First-principles data

With r²SCAN-D4/SMD//B3LYP-D4, we obtain for the Sn-O bond-breaking step in wet etching of a tin-oxo resist by aqueous H$_{3}$PO$_{4}$ (cluster model Sn(OH)$_{3}$-OSn(OH)$_{2}$CH$_{3}$) (3 added explicit waters, c(etchant) = 1 mol/L, via initial addition of the new group to the metal) (remark: this method missed its lab check; the change with temperature is unreliable; rough, as its top isn't a saddle; the metal has fewer neighbors than in many solids, so may react far more easily than its film; the metal may hold too few waters; ωB97M-V's barriers on metals are below measured ones; forms with a further bridge, which can be much lower, were left out) a log10 of the Eyring rate per bond in s⁻¹ (80 °C, 1 mol/L of etchant) of 5.3 and a log10 of the Eyring rate per bond in s⁻¹ (160 °C, 1 mol/L of etchant) of 6.7.
Calculations on N$_{2}$O/β-Si$_{3}$N$_{4}$(0001) with 6.0 F nm⁻² and 6.0 NH nm⁻² (non-dissociative adsorption, θ = 0.67 nm⁻²) with r²SCAN+rVV10 (remark: not checked against measurements) yield an adsorption energy (negative if bound) of -0.26 eV.
With vdW-DF2, we obtain for dicobalt hexacarbonyl tert-butylacetylene adsorbed on bare Co(0001) (coverage 0.68 per nm², intact) a shortest bond from adsorbate C to surface Co of 1.87 Å.
Calculations on the reaction IrF6* + AlCl3* → IrF5* + AlCl3F* on the Al/Ir-terminated IrAl(110) surface with harmonic transition-state theory on rev-vdW-DF2 (remark: this method missed its lab check on barriers; only an estimate, as no saddle converged) yield a log10 of the backward rate constant in s⁻¹ (300 °C, per site at unit coverages) of -13.6.
Calculations on pseudomorphic Ag on Rh(110) with RPBE (remark: the same calculation in r2SCAN+rVV10 missed its lab check on wetting) yield an energy per atom to add monolayer 1 from the unstrained bulk metal (negative if it wets) of -0.43 eV, an energy per atom to add monolayer 2 from the unstrained bulk metal of 0.02 eV, an energy per atom to add monolayer 3 from the unstrained bulk metal of 0.07 eV, a change in surface energy from the first monolayer, against the bulk metal of -0.65 J/m², a binding energy per atom of the first monolayer against free atoms (positive if bound) of 2.44 eV and an energy per atom to bury the first monolayer under the substrate's top layer of 1.27 eV.
With r²SCAN on PBEsol geometries, we obtain for Pt randomly substituted for Ni in orthorhombic NiSi (space group Pnma) (12.0 defects per 100 lattice sites, i.e. 24% of the Ni sublattice) a density of states at the Fermi level of 0.26 states/(eV atom).
With r²SCAN-D4//ωB97X-D3(BJ), we obtain for the gas-phase dissociation IrMeCl → IrMe + Cl (remark: not checked against measurements; a ground state's spin is unsure) a bond dissociation energy at 0 K of 3.46 eV.
Calculations on a freestanding 1.16 nm thick membrane with (110) surface orientation, made of cubic Ag (space group Fm$\bar{3}$m) (8-layer slab) with r2SCAN meta-GGA yield a relaxed interlayer spacing (layers 1 and 2 from the top) of 1.319 Å, a relaxed interlayer spacing (layers 2 and 3 from the top) of 1.515 Å and a relaxed interlayer spacing (layers 3 and 4 from the top) of 1.427 Å.
With optB88-vdW//r²SCAN+rVV10, we obtain for the reaction O-H* + GaCl3 → O-GaCl2* + HCl at a full inhibitor layer of (dimethylamino)trimethylsilane (bound by SiMe3(NMe2) + H* → SiC3H9* + C2H7N; 2.7 per nm²), less one molecule per cell, on amorphous Al$_{2}$O$_{3}$ with 7.2 OH/nm² (A = 1.11 nm² per cell) (remark: not checked against measurements; one patch of a glass that a learned potential made; the slab has a lower form) a reaction energy (from the separated reactants to the separated products) of -1.21 eV.
With harmonic transition-state theory on optB88-vdW//rev-vdW-DF2, we obtain for the elementary step CH$_{3}$N(CH$_{2}$)CH$_{3}$* + * → CH$_{3}$N(CH)CH$_{3}$* + H* on W(110) (remark: the same calculation in rev-vdW-DF2 missed its lab check on barriers) a log10 of the forward rate constant in s⁻¹ (200 °C) of 8.3, a log10 of the forward rate constant in s⁻¹ (300 °C) of 9.2, a log10 of the forward rate constant in s⁻¹ (400 °C) of 9.8 and a log10 of the backward rate constant in s⁻¹ (300 °C, per site at unit coverages) of 4.4.
Calculations on the etch step (*Ge)2SiF2 + HF(g) + H2O(g) → (*Ge)SiF3 + *GeH + H2O(g) (HF breaking the Si-Ge back bond, with H2O as the proton's relay; once the site has reacted with 1 HF) on Si$_{0.5}$Ge$_{0.5}$(100)-(2×1) with one H per dimer atom (initial Si site coordination: 2 F at 1.60/1.60 Å + 2 Ge at 2.37/2.37 Å, A$_{cell}$ = 1.22 nm²) with RPBE//r²SCAN+rVV10 (remark: r2SCAN+rVV10 missed its lab check on barriers; a higher saddle may lie on the way; one random arrangement of the alloy; the saddle covers only a later part of the step; the saddle covers only part of the step) yield a reverse barrier (from the adsorbed products) of 1.49 eV.
Calculations on the gas-phase reaction InMe(OMe)2 → InMe(OMe) + OMe with r²SCAN-D4//PBE0-D3(BJ) (remark: not checked against measurements) yield a bond dissociation enthalpy at 298 K of 272.5 kJ/mol.
With r2SCAN meta-GGA, we obtain for F_i in amorphous InGaZnO$_{4}$ generated with a cooling rate of 3 K/ps (charge state -1, fluoride ion, bond lengths F–Ga 1.99 Å and F–In 2.19 Å) (remark: a learned potential made the glass) a highest harmonic wavenumber of the defect's atoms, with the host held of 345 cm-1 and a Bader charge of that F of -0.80 e.
With rev-vdW-DF2//r²SCAN+rVV10, we obtain for the reaction [C4H8O]H* + Ru(EtCp)2 → [C4H8O]Ru(EtCp)* + EtCpH (Ru(EtCp)2 = bis(ethylcyclopentadienyl)ruthenium) at a full inhibitor layer of butanal (bound by butanal + H* → C4H9O*; 3.0 per nm²) on hydroxylated m-ZrO$_{2}$($\bar{1}$11) surface (4.5 bridging OH/nm²) (A = 1.33 nm² per cell) (remark: not checked against measurements; the separated products may be too high) a reaction energy (from the separated reactants to the separated products) of 1.53 eV.
Calculations on AlMe3 adsorbed on α-cristobalite SiO2(101) with 4.9 F per nm² (non-dissociative adsorption, θ = 0.61 nm⁻²) with r²SCAN+rVV10 yield a deformation energy of the surface of 0.04 eV, a deformation energy of the adsorbate of 0.04 eV, an interaction energy of the deformed adsorbate and surface of -0.61 eV and a nonlocal dispersion term of the adsorption energy of -0.26 eV.
Calculations on a Zn atom (in C2H5Zn; bonded to C, and to 2 O of the surface) of the adsorbed product of the step O-H* + ZnEt2 → O-ZnEt* + C2H6 on hydroxylated wurtzite ZnO(0001), with 5.6 bridging OH per nm² (coverage 0.92 per nm²) with r²SCAN ΔSCF on r²SCAN+rVV10 geometries (remark: its lab check passed, but had no case like this; the slab has an unscreened polarization field; the slab's own field lowers the top's lines by roughly 0.2 eV against the substrate's; its calibration, in a metal, may not carry over; the product may have lower forms) yield a core-level Zn 2p3/2 binding energy (from the vacuum level of the adsorbate-free surface, calibrated to one measured line) of 1024.80 eV.
With LAK on r²SCAN geometries, we obtain for interstitial H (charge 0; as H on metal; nearest metals Zn at 1.8 Å, Zn at 1.8 Å, Ga at 2.9 Å, Ga at 2.9 Å and Zn at 3.2 Å) in amorphous phase of In-Ga-Zn-O with 1:3:6 cation stoichiometry (remark: not checked against measurements; a learned potential made the glass; the structure isn't a minimum in HSE06; this form is never the stable one in HSE06) a standard deviation of the whole ESR pattern from In, Ga and H hyperfine splittings of 14.6 mT, a standard deviation of the whole ESR pattern from In, Ga and H hyperfine splittings (without the nucleus that adds most) of 2.2 mT and a participation ratio of the spin (as a share of a cell of about 150 atoms) of 0.040.
Calculations on adsorbed H$_{2}$S on an unsupported MoS$_{2}$ monolayer (non-dissociative adsorption, θ = 0.72 nm⁻²) with RPA@PBEsol//r²SCAN+rVV10 (remark: not checked against measurements) yield an adsorption energy (negative if bound) of -0.11 eV.
Calculations on selenium replacing carbon (Se$_{C}$) in 4H-SiC (space group P6$_{3}$mc) (4H host, defect with net charge +2 on the hexagonal carbon lattice site) with DFT (PBEsol) yield a distance from Se to Si (the 3 nearest Si) of 2.23 Å, a stretching force constant between Se and Si (the 3 nearest Si) of 11.5 eV/Å², a distance from Se to Si (the 4th nearest Si) of 2.26 Å and a stretching force constant between Se and Si (the 4th nearest Si) of 10.3 eV/Å².
With RPBE//rev-vdW-DF2, we obtain for the elementary step SiH$_{2}$N(C(CH$_{3}$)(NCH$_{3}$))(CH$_{3}$)* → SiH$_{2}$* + Me-amd* on the (0001) surface of ruthenium (Me-amd: N,N'-dimethylacetamidinate) (remark: not checked against measurements) a reaction energy (each species adsorbed separately) of -0.38 eV.
Calculations on gaseous CCl2BrI (name: bromodichloroiodomethane) with CCSD(T)//ωB97X-D3(BJ) (remark: not checked against measurements) yield a vertical electron affinity of 0.73 eV and an adiabatic electron affinity of 1.73 eV.
Calculations on dissociative electron attachment to gas-phase Ti(GeH$_{3}$)Cl$_{3}$ yielding Cl⁻ and Ti(GeH$_{3}$)Cl$_{2}$ with ωB97M-V//ωB97X-D3(BJ) (remark: not checked against measurements) yield a thermochemical threshold energy at 0 K of 0.48 eV.
Calculations on a bilayer of α-In2Se3 (fourfold side down) in AbBcA AcCbA stacking (sites lettered from the bottom, anions in capitals) with optB86b-vdW (remark: not checked against measurements; rough, as the gap is nearly or fully closed; a layer's own planes slip at some shifts, so it may keep its form only by symmetry) yield an electrostatic potential step (vacuum above minus below) of -1885.9 mV.
Calculations on (Zn, Ti)-codoped w-AlN with Zn on 8.33% and Ti on 8.33% of cation sites (film orientation (0001), 0% biaxial strain, Al$_{40}$Zn$_{4}$Ti$_{4}$N$_{48}$ simulation cell, one quasi-random structure) with DFT (PBEsol) (remark: not checked against measurements) yield a static permittivity perpendicular to c (at fixed strain) of 9.34 and a static permittivity along c (at fixed strain) of 12.30.